Within HSE06, Ruddlesden-Popper Ba2O4Sn (1 0 0) (I4/mmm, no. 139) (4.2 Å film) is found to have a theoretical lowest direct bandgap of 3.615 eV. B2Hf (P-3m1, no. 164) was studied in MN15-L, where its D(E) averaged from about 0.4 eV below to about 0.4 eV above EF equals 0.086 states/eV per atom. The (10-10) surface of LaScCu4 (P6/mmm) (11.0 Å film) was studied in PBEsol, where its D(E) averaged from about 0.2 eV below to about 0.2 eV above EF equals 0.778 states/eV per atom. Within PBEsol, AuCuNi3Sn2 (Cm) is found to have a cell volume per atom of 15.5 Å³ per atom. Within PBEsol, the Br_O defect (2-fold site) in Ba5O14V5 (P-3m1, no. 164) (1 in 14) is found to have a D(E) averaged from about 0.4 eV below to about 0.4 eV above EF of 0.430 states/eV per atom, a spin polarization near EF of 63.42 %, a M_tot per cell of 6 Bohr magnetons and a largest on-site spin moment of 1.509 Bohr magnetons. Within HSE06, Li2O (0 0 1) (P42/mnm, no. 136) (13.8 Å film) is found to have a valence band maximum below the vacuum level of 5.84 eV. Li4OS5Sn2 (Cm, no. 8) was studied in MACE-MPA-0+D3(BJ) (machine-learned potential), where its bulk modulus B equals 40 GPa. CaFeMnSi2 (I-4m2, no. 119) was studied in HSE06, where its D(E) averaged from about 0.4 eV below to about 0.4 eV above EF equals 0.455 states/eV per atom, its spin polarization near EF equals -11.37 % and its largest on-site spin moment equals 3.522 Bohr magnetons. The B_Si defect in CaO6Si2Zn clinopyroxene (1 in 8) was studied in r2SCAN, where its M_tot per cell equals 1 Bohr magnetons and its largest on-site spin moment equals 0.482 Bohr magnetons. Within PBEsol+SOC, the neutral F_i defect in CdFe2O4 (I41/amd, no. 141) (28-atom cell) (remark: doubtful: the moment doesn't fit the electron count, so bands are partly filled on this k-mesh) is found to have a M_tot per cell of 1.337 Bohr magnetons, a largest on-site spin moment of 3.748 Bohr magnetons and a maximum on-site orbital magnetic moment (absolute value) of 0.037 Bohr magnetons. Within HSE06, Ga substituting for Pt in CrPtPd6 (P4/mmm) (1 in 4) is found to have a D(E) averaged from about 0.4 eV below to about 0.4 eV above EF of 0.630 states/eV per atom, a spin polarization near EF of 49.86 % and a largest on-site spin moment of 3.705 Bohr magnetons. AgCo2Sb4 (C2/m, no. 12) was studied in PBEsol, where its cell volume per atom equals 19.6 Å³ per atom.